Na3Mg2NbO6 (space group C2/m) by DFT-PBEsol → atomic volume 10.9 Å³/atom